Computed values

At the r2SCAN meta-GGA level, MgLaPt2Zn2 in #164 shows a formation energy of -0.86 eV/atom.
At the HISS level, ZrRu2Sn in Fm-3m (-0.5% biaxial strain in the (001) plane) shows a volume of 16.2 Å³/atom.
At the r2SCAN meta-GGA level, GaSb4P2As3 in #44 shows a formation energy of 0.22 eV/atom.
According to HSEsol, RuRhZnSn in #216 has a calculated band gap of 0.00 eV.
At the DFT (PBEsol) level, MgCd3S3Se in #156 (remark: without LO-TO splitting) shows a highest zone-center phonon of 316 cm-1.
According to r2SCAN meta-GGA, Ti6InSn in Pm-3 has a density of states within about 0.2 eV of the Fermi level of 1.457 states/eV per atom, a shear modulus (Hill average) of 48.44 GPa, a Young's modulus (Hill average) of 127.9 GPa, an elastic constant C11 of 210.3 GPa, an elastic constant C12 of 72.55 GPa and an elastic constant C44 of 38.16 GPa.
At the HSEsol level, Hf3TaNi2 in #42 shows a volume of 16.7 Å³/atom.
According to BEEF-vdW, Cd2HgAsI3 in Pm has a formation energy of -0.49 eV/atom.